CH3CHCH3* ⟶ CH3CHCH2* + H* at the Al-terminated (110) facet of γ-phase TiAl
functional: harmonic transition-state theory on r2SCAN+rVV10//rev-vdW-DF2
remark: the same calculation in rev-vdW-DF2 missed its lab check on barriers; the slab's lower magnetic state isn't used
base-10 logarithm of the forward reaction rate constant in s⁻¹ at 200 °C: 3.8
base-10 logarithm of the forward reaction rate constant in s⁻¹ at 300 °C: 5.3
base-10 logarithm of the forward reaction rate constant in s⁻¹ at 400 °C: 6.5
log10 of the backward rate constant in site⁻¹ s⁻¹ at 300 °C and unit coverages: 3.4

gaseous MgCl(OiPr), name: chloro(isopropoxo)magnesium
functional: B2GP-PLYP-D3(BJ)//ωB97X-D3(BJ)
remark: not checked against measurements
vertical IP: 9.78 eV
adiabatic ionization potential: 9.20 eV
electron affinity at the fixed neutral geometry: 0.18 eV
EA_ad: 0.72 eV
first VDE of the corresponding monoanion: 1.60 eV

sapphire (aluminum oxide), interstitial H, net spin 1 μB at charge 0 and 0 μB at charge -1
functional: DD-r2SCAN
remark: one charge is never the lowest (negative U)
mass-weighted displacement ΔQ between charge states 0 and -1: 2.63 amu^½ Å
maximum displacement of any atom between the q = 0 and q = -1 geometries: 0.30 Å

layered hexagonal AlN with Si donors on 12.5% of the cation sublattice and compensating metal-site vacancies on 4.17% of it, flat layers imposed, stress-free, one quasi-random Al40Si6N48 cell
functional: r2SCAN+rVV10
unit-cell volume per cation site: 19.04 Å^3
c/a: 1.268

hydroxylated (-111) surface of monoclinic ZrO2, bearing 4.5 bridging OH groups per square nanometre, reaction O-H* + AlMe2Cl → O-AlMeCl* + CH4 (first ligand exchange), 1.33 nm² cell
functional: transition-state theory on ωB97M-V//r2SCAN+rVV10
remark: r2SCAN+rVV10 missed its lab check on barriers; a lower path may exist
log₁₀ of the first-order rate constant for reaction from the adsorbed state, in s⁻¹, at 100 °C: 3.8
log₁₀ of the first-order rate constant for reaction from the adsorbed state, in s⁻¹, at 200 °C: 5.8
log₁₀ of the first-order rate constant for reaction from the adsorbed state, in s⁻¹, at 300 °C: 7.1
log₁₀ of the first-order rate constant for reaction from the adsorbed state, in s⁻¹, at 400 °C: 8.0

Y:Hf0.5Zr0.5O2 in the antipolar Pbca phase, 6.25 cation% Y, with compensating V_O on 1.56% of O sites, clamped to the polar phase's (001) plane at -2% biaxial strain, in its own lowest orientation, one quasi-random Hf15Zr15Y2O63 cell
functional: LDA
remark: not checked against measurements
min(a_pc, b_pc, c_pc): 4.912 Å
middle pseudocubic lattice parameter: 5.103 Å
longest pseudocubic lattice parameter: 5.215 Å

the gas-phase ligand exchange Si(OCH3)4 + SiH2Cl2 → SiCl(OCH3)3 + SiH2ClOCH3
functional: PBE0-D3(BJ)//ωB97X-D3(BJ)
remark: not checked against measurements
Δ_rH(298 K): -4.9 kJ/mol

beta-silicon nitride, interstitial Pt, charge -1, spin 1/2, about C3h symmetry, nucleus: N with 3 Si at 1.72 to 1.76 Å, 2.93 Å from the atom with the most spin, mean of 6 alike
functional: HSE06
remark: this charge is never the stable one
¹⁴N isotropic hyperfine coupling constant: 6.24 MHz
nitrogen-14 anisotropic hyperfine parameter (A∥ − a)/2: 1.52 MHz
C_Q(¹⁴N): -2.30 MHz
nuclear quadrupole coupling asymmetry η: 0.03
spin density integrated over the atom's Voronoi cell: 0.034 electrons
s-orbital spin population in the atom's PAW sphere: 0.002 electrons